Calculated properties

HSE06 + one-dimensional multiphonon theory gives a Sb substitutional on Hf (SbHf) in ordered Hf<sub>0.5</sub>Zr<sub>0.5</sub>O<sub>2</sub> in Pc, monoclinic (overall spin moment 0 μB when the defect charge is +1, 1 μB when it is 0) (remark: one charge is never the lowest (negative U); from an extrapolated curve; other routes probably dominate; such values missed their lab check badly, and real capture can be far faster) a direct multiphonon electron capture cross-section at 300 K, charge state +1 of 9.5e-15 cm², a direct multiphonon electron capture cross-section at 150 K, charge state +1 of 1.5e-14 cm², a direct multiphonon electron capture cross-section at 450 K, charge state +1 of 7.9e-15 cm², a direct multiphonon rate coefficient for electron capture at T = 300 K into the defect with initial charge q = +1 of 8.3e-08 cm³/s and a local Arrhenius activation energy of the electron-capture cross-section σ<sub>n</sub> at about 300 K, trap charge +1 before capture of -0.01 eV. r2SCAN + one-dimensional multiphonon theory with HSE06 coupling gives the vacancy–H complex (V<sub>Si</sub>–H<sub>i</sub>) in 4H-SiC in P6<sub>3</sub>mc, hexagonal (Si_h site, net magnetic moment 2 μB at q = -1 and 1 μB at q = -2, not the lowest-energy form but a metastable one at q = -2) (remark: the spin is unsure; from an extrapolated curve; other routes probably dominate; such values missed their lab check badly, and real capture can be far faster) a direct multiphonon-emission cross section for valence-band hole capture at 300 K, q = -2 of 2.8e-23 cm². HISS + one-dimensional multiphonon theory with HSE06 coupling predicts that a Ni substitutional on Mg (NiMg) in rock-salt MgO (overall spin moment 2 μB when the defect charge is 0, 1 μB when it is -1) (remark: such values missed their lab check badly, and real capture can be far faster) has a direct multiphonon electron capture cross-section at 300 K, charge state 0 of 3.8e-16 cm². DD-r2SCAN + one-dimensional multiphonon theory with HSE06 coupling predicts that a Mn substitutional on Al (MnAl) in w-AlN (overall spin moment 4 μB when the defect charge is 0, 5 μB when it is -1) (remark: from an extrapolated curve; other routes probably dominate; such values missed their lab check badly, and real capture can be far faster) has a direct multiphonon-emission cross section for valence-band hole capture at 300 K, q = -1 of 1.7e-20 cm². r2SCAN + one-dimensional multiphonon theory with HSE06 coupling predicts that substitutional Bi on the Al site in alpha-Al₂O₃ in R3̄c (net spin 1 μB at charge +1 and 0 μB at charge 0) (remark: such values missed their lab check badly, and real capture can be far faster) has a direct multiphonon-emission cross section for valence-band hole capture at 300 K, q = 0 of 1.7e-17 cm². HISS + one-dimensional multiphonon theory with HSE06 coupling predicts that a Pt substitutional on Zr (PtZr) in monoclinic ZrO<sub>2</sub> in P2<sub>1</sub>/c, monoclinic (total magnetic moment 1 μB for q = -1 and 0 μB for q = -2, metastable configuration at q = -1) (remark: one charge is never the lowest (negative U); the host also self-traps holes; from an extrapolated curve; other routes probably dominate; such values missed their lab check badly, and real capture can be far faster) has a direct multiphonon-emission cross section for valence-band hole capture at 300 K, q = -2 of 9.1e-23 cm². DD-r2SCAN + one-dimensional multiphonon theory with HSE06 coupling predicts that the As–As complex (AsSi–AsSi) in diamond cubic Si in Fd-3m, cubic (overall spin moment 1 μB when the defect charge is +1, 0 μB when it is 0) (remark: it has rearranged away from the named sites; the pair isn't bound at some charges; one vibration describes it poorly; from an extrapolated curve; such values missed their lab check badly, and real capture can be far faster) has a direct multiphonon-emission cross section for valence-band hole capture at 300 K, q = 0 of 1.1e-15 cm². DD-r2SCAN + one-dimensional multiphonon theory with HSE06 coupling predicts that the B–vacancy complex (BGa–VAs) in zinc-blende GaAs (overall spin moment 0 μB when the defect charge is +3, 1 μB when it is +2) (remark: one charge is never the lowest (negative U); such values missed their lab check badly, and real capture can be far faster) has a direct multiphonon-emission cross section for valence-band hole capture at 300 K, q = +2 of 2.9e-18 cm². HSE06 + one-dimensional multiphonon theory gives a B interstitial defect (B<sub>i</sub>) in α-quartz SiO<sub>2</sub> (total magnetic moment 1 μB for q = +2 and 0 μB for q = +1, metastable configuration at q = +1) (remark: one charge is never the lowest (negative U); one vibration describes it poorly; other routes probably dominate; depends on where the coupling is taken; such values missed their lab check badly, and real capture can be far faster) a direct multiphonon electron capture cross-section at 300 K, charge state +2 of 8.6e-18 cm², a direct multiphonon electron capture cross-section at 150 K, charge state +2 of 1.1e-17 cm², a direct multiphonon electron capture cross-section at 450 K, charge state +2 of 1.2e-17 cm², a direct multiphonon rate coefficient for electron capture at T = 300 K into the defect with initial charge q = +2 of 1.4e-10 cm³/s and a local Arrhenius activation energy of the electron-capture cross-section σ<sub>n</sub> at about 300 K, trap charge +2 before capture of 0.01 eV. HISS + one-dimensional multiphonon theory with HSE06 coupling predicts that a Zn substitutional on In (ZnIn) in bixbyite In<sub>2</sub>O<sub>3</sub> in Ia-3, cubic (In site, CN = 6 (O), d<sub>avg</sub> = 2.19 Å, M = 1 μB (q = 0), 0 μB (q = -1), metastable at q = 0) (remark: the same atoms are lower as another defect; the carrier changes its orbital on the way; other routes probably dominate; such values missed their lab check badly, and real capture can be far faster) has a direct multiphonon electron capture cross-section at 300 K, charge state 0 of 1.7e-20 cm². DD-r2SCAN + one-dimensional multiphonon theory with HSE06 coupling gives the Ge–vacancy complex (GeGa–VGa) in hexagonal GaN (overall spin moment 2 μB when the defect charge is 0, 1 μB when it is -1) (remark: the carrier changes its orbital on the way; from an extrapolated curve; such values missed their lab check badly, and real capture can be far faster) a direct multiphonon electron capture cross-section at 300 K, charge state 0 of 9.8e-23 cm². HSE06 + one-dimensional multiphonon theory predicts that Sc on Hf's site in HfO2 in Pca21 (net spin 1 μB at charge 0 and 0 μB at charge -1) (remark: the same atoms are lower as another defect; from an extrapolated curve; near or past the s-wave limit, so it only shows fast capture; such values missed their lab check badly, and real capture can be far faster) has a direct multiphonon-emission cross section for valence-band hole capture at 300 K, q = -1 of 1.6e-13 cm², a direct multiphonon-emission cross section for valence-band hole capture at 150 K, q = -1 of 2.8e-13 cm², a direct multiphonon-emission cross section for valence-band hole capture at 450 K, q = -1 of 1.1e-13 cm², a nonradiative hole capture coefficient at 300 K, direct multiphonon emission, for a centre initially in charge state -1 of 9.7e-07 cm³/s and an apparent activation energy E<sub>σ</sub> for hole capture at charge -1, from the cross-section near 300 K of -0.02 eV. HISS + one-dimensional multiphonon theory with HSE06 coupling gives Re on Ti's site in rutile TiO2 in P42/mnm (net spin 2 μB at charge +1 and 3 μB at charge 0, in a metastable form at charge +1) (remark: the carrier changes its orbital on the way; depends on the cell's size; other routes probably dominate; such values missed their lab check badly, and real capture can be far faster) a direct multiphonon electron capture cross-section at 300 K, charge state +1 of 3e-18 cm². r2SCAN + one-dimensional multiphonon theory with HSE06 coupling predicts that a vanadium substitutional on Ge in rutile GeO<sub>2</sub> (overall spin moment 1 μB when the defect charge is 0, 2 μB when it is -1) (remark: other routes probably dominate; such values missed their lab check badly, and real capture can be far faster) has a direct multiphonon electron capture cross-section at 300 K, charge state 0 of 1.2e-21 cm² and a direct multiphonon-emission cross section for valence-band hole capture at 300 K, q = -1 of 1.5e-24 cm². HSE06 + one-dimensional multiphonon theory predicts that the Sn–vacancy complex (SnGa–VO) in β-Ga<sub>2</sub>O<sub>3</sub> (4 O around the Ga site (mean 1.84 Å) and 3 Ga around the O site (mean 1.91 Å), M = 1 μ_B for charge +2, 0 μ_B for charge +1, charge +2 in its metastable form) (remark: one charge is never the lowest (negative U); the pair isn't bound at some charges; the host also self-traps holes; the repulsion is overstated; such values missed their lab check badly, and real capture can be far faster) has a direct multiphonon-emission cross section for valence-band hole capture at 300 K, q = +1 of 1.8e-20 cm², a direct multiphonon-emission cross section for valence-band hole capture at 150 K, q = +1 of 5.8e-22 cm², a direct multiphonon-emission cross section for valence-band hole capture at 450 K, q = +1 of 8.4e-20 cm², a nonradiative hole capture coefficient at 300 K, direct multiphonon emission, for a centre initially in charge state +1 of 1.1e-13 cm³/s and an apparent activation energy E<sub>σ</sub> for hole capture at charge +1, from the cross-section near 300 K of 0.11 eV. r2SCAN + one-dimensional multiphonon theory with HSE06 coupling predicts that the Hf–vacancy complex (HfIn–VGa) in InGaZnO<sub>4</sub> in P2/m, monoclinic (cation-ordered structure, In site coordinated by 6 O, average distance 2.19 Å, total magnetic moment 1 μB for q = -1 and 0 μB for q = -2) (remark: from an extrapolated curve; near or past the s-wave limit, so it only shows fast capture; such values missed their lab check badly, and real capture can be far faster) has a direct multiphonon-emission cross section for valence-band hole capture at 300 K, q = -2 of 2.3e-14 cm². DD-r2SCAN + one-dimensional multiphonon theory with HSE06 coupling gives O on C's site in C in Fd-3m (net spin 1 μB at charge -1 and 0 μB at charge -2) (remark: such values missed their lab check badly, and real capture can be far faster) a direct multiphonon electron capture cross-section at 300 K, charge state -1 of 5.5e-19 cm². DD-r2SCAN + one-dimensional multiphonon theory with HSE06 coupling predicts that C on O's site in hexagonal La2O3 in P-3m1 (net spin 1 μB at charge +5 and 0 μB at charge +4, in a metastable form at charge +5) (remark: it has rearranged away from the named sites; one charge is never the lowest (negative U); an unsure charge correction; the host also self-traps holes; other routes probably dominate; the repulsion is overstated; such values missed their lab check badly, and real capture can be far faster) has a direct multiphonon-emission cross section for valence-band hole capture at 300 K, q = +4 of 3.7e-22 cm². HISS + one-dimensional multiphonon theory with HSE06 coupling gives an O interstitial (O<sub>i</sub>) in wurtzite ZnO in P6<sub>3</sub>mc, hexagonal (overall spin moment 1 μB when the defect charge is +1, 0 μB when it is 0) (remark: such values missed their lab check badly, and real capture can be far faster) a direct multiphonon-emission cross section for valence-band hole capture at 300 K, q = 0 of 7.3e-16 cm². r2SCAN + one-dimensional multiphonon theory with HSE06 coupling gives an Os substitutional on Ga (OsGa) in zinc-blende GaP in F-43m, cubic (overall spin moment 0 μB when the defect charge is +1, 1 μB when it is 0) (remark: other routes probably dominate; such values missed their lab check badly, and real capture can be far faster) a direct multiphonon-emission cross section for valence-band hole capture at 300 K, q = 0 of 4.8e-21 cm². r2SCAN + one-dimensional multiphonon theory with HSE06 coupling predicts that Se on the Zn site (SeZn) in zinc-blende ZnSe in F-43m, cubic (overall spin moment 0 μB when the defect charge is 0, 1 μB when it is -1) (remark: a lower electronic state was found; one vibration describes it poorly; such values missed their lab check badly, and real capture can be far faster) has a direct multiphonon electron capture cross-section at 300 K, charge state 0 of 1.3e-16 cm². HSE06 + one-dimensional multiphonon theory gives a Rh substitutional on Ti (RhTi) in antiferrodistortive SrTiO<sub>3</sub> (overall spin moment 1 μB when the defect charge is 0, 0 μB when it is -1) (remark: the carrier changes its orbital on the way; depends on the cell's size; may include a distortion of the host itself; from an extrapolated curve; other routes probably dominate; such values missed their lab check badly, and real capture can be far faster) a direct multiphonon-emission cross section for valence-band hole capture at 300 K, q = -1 of 2.6e-16 cm², a direct multiphonon-emission cross section for valence-band hole capture at 150 K, q = -1 of 3.4e-16 cm², a direct multiphonon-emission cross section for valence-band hole capture at 450 K, q = -1 of 2.4e-16 cm², a nonradiative hole capture coefficient at 300 K, direct multiphonon emission, for a centre initially in charge state -1 of 1.7e-09 cm³/s and an apparent activation energy E<sub>σ</sub> for hole capture at charge -1, from the cross-section near 300 K of -0.01 eV. HISS + one-dimensional multiphonon theory with HSE06 coupling predicts that Si on the Hf site (SiHf) in hafnon (HfSiO<sub>4</sub>) (overall spin moment 0 μB when the defect charge is 0, 1 μB when it is -1) (remark: from an extrapolated curve; such values missed their lab check badly, and real capture can be far faster) has a direct multiphonon electron capture cross-section at 300 K, charge state 0 of 4.7e-15 cm².